formula, symmetry, method, result
CoMn2SiO4, Cm, r2SCAN+U and HSE06, elastic constant (C11) 133 GPa; elastic constant (C12) 90.3 GPa; elastic constant (C13) 90.8 GPa; elastic constant (C22) 195 GPa; elastic constant (C23) 92.0 GPa; elastic constant (C33) 108 GPa
PtGeTe, P2₁3, r2SCAN, elastic constant (C11) 250 GPa; elastic constant (C12) 57.7 GPa; elastic constant (C44) 62.3 GPa
NbCoGe, F4̄3m, r2SCAN, elastic constant (C11) 341 GPa; elastic constant (C12) 122 GPa; elastic constant (C44) 107 GPa
Cu₂WSe₄, P4̄2m, r2SCAN+rVV10 and r2SCAN, elastic constant (C11) 95.0 GPa; elastic constant (C12) 14.5 GPa; elastic constant (C13) 9.1 GPa; elastic constant (C33) 28.8 GPa; elastic constant (C44) 9.1 GPa; elastic constant (C66) 19.8 GPa
AgGaSnS₄, I4̄, r2SCAN+rVV10 and r2SCAN, elastic constant (C16) -0.2 GPa
La₃YV₄O₁₆, C222, r2SCAN, elastic constant (C44) 84.6 GPa; elastic constant (C55) 39.2 GPa; elastic constant (C66) 39.0 GPa
Y₃AlVS₇, P6₃, r2SCAN and HSE06, elastic constant (C11) 115 GPa; elastic constant (C12) 33.1 GPa; elastic constant (C13) 45.5 GPa; elastic constant (C33) 114 GPa; elastic constant (C44) 44.6 GPa
Al₂Se₃, Cc, r2SCAN, elastic constant (C11) 53.2 GPa; elastic constant (C12) 17.4 GPa; elastic constant (C13) 15.2 GPa; elastic constant (C22) 56.9 GPa; elastic constant (C23) 18.6 GPa; elastic constant (C33) 93.1 GPa
wurtzite GaP, P63mc, r2SCAN, elastic constant (C11) 171 GPa; elastic constant (C12) 53.9 GPa; elastic constant (C13) 34.6 GPa; elastic constant (C33) 200 GPa; elastic constant (C44) 46.8 GPa
Zn₂TeSe, P4̄m2, r2SCAN+rVV10 and r2SCAN, elastic constant (C11) 103 GPa; elastic constant (C12) 27.7 GPa; elastic constant (C13) 47.8 GPa; elastic constant (C33) 81.0 GPa; elastic constant (C44) 36.5 GPa; elastic constant (C66) 17.2 GPa
SrCaCu₂F₈, I4̄, r2SCAN and HSE06, elastic constant (C16) 12.4 GPa
In₂AlAsSe₃, Cm, r2SCAN+rVV10 and r2SCAN, elastic constant (C46) 5.7 GPa
CsMnP₄O₁₂, P2₁, r2SCAN+U and HSE06, elastic constant (C11) 67.3 GPa; elastic constant (C12) 20.8 GPa; elastic constant (C13) 29.4 GPa; elastic constant (C22) 80.4 GPa; elastic constant (C23) 14.8 GPa; elastic constant (C33) 52.5 GPa
CaCu2GeS4, I-42m, r2SCAN, elastic constant (C11) 104 GPa; elastic constant (C12) 69.3 GPa; elastic constant (C13) 59.6 GPa; elastic constant (C33) 57.4 GPa; elastic constant (C44) 25.6 GPa; elastic constant (C66) 16.4 GPa
Ag₂ZnSiO₄, I4̄, r2SCAN, elastic constant (C16) -2.8 GPa
Ti₂FePtSb₂, I4̄2d, r2SCAN, elastic constant (C11) 249 GPa; elastic constant (C12) 113 GPa; elastic constant (C13) 105 GPa; elastic constant (C33) 250 GPa; elastic constant (C44) 70.0 GPa; elastic constant (C66) 61.1 GPa
austinite (CaZn(AsO₄)(OH)), -, r2SCAN, elastic constant (C44) 46.2 GPa; elastic constant (C55) 42.0 GPa; elastic constant (C66) 43.0 GPa
CaTaO₂N, Pmc2₁, r2SCAN, elastic constant (C44) 82.8 GPa; elastic constant (C55) 116 GPa; elastic constant (C66) 104 GPa
SrCaGa4O8, Imm2, r2SCAN, elastic constant (C44) 40.3 GPa; elastic constant (C55) 36.9 GPa; elastic constant (C66) 36.6 GPa
LaGaSe₂, Pm, r2SCAN+rVV10 and r2SCAN, elastic constant (C44) 42.9 GPa; elastic constant (C55) 36.7 GPa; elastic constant (C66) 54.0 GPa; elastic constant (C15) -5.1 GPa; elastic constant (C25) -1.8 GPa; elastic constant (C35) -6.6 GPa
Cd₂ZnSe₂S, Cmc2₁, r2SCAN+rVV10 and r2SCAN, elastic constant (C44) 16.6 GPa; elastic constant (C55) 16.2 GPa; elastic constant (C66) 17.8 GPa
Ba₅HfN₄F₂, Amm2, r2SCAN, elastic constant (C11) 93.9 GPa; elastic constant (C12) 46.1 GPa; elastic constant (C13) 37.9 GPa; elastic constant (C22) 78.8 GPa; elastic constant (C23) 40.6 GPa; elastic constant (C33) 119 GPa
Nb₂Ru₃Sn₂, R3m, r2SCAN, elastic constant (C11) 333 GPa; elastic constant (C12) 150 GPa; elastic constant (C13) 136 GPa; elastic constant (C33) 328 GPa; elastic constant (C44) 87.2 GPa; elastic constant (C14) 1.4 GPa
Cu₃NbSeS₃, R3m, r2SCAN, elastic constant (C11) 74.2 GPa; elastic constant (C12) 21.1 GPa; elastic constant (C13) 29.5 GPa; elastic constant (C33) 72.3 GPa; elastic constant (C44) 34.5 GPa; elastic constant (C14) 8.8 GPa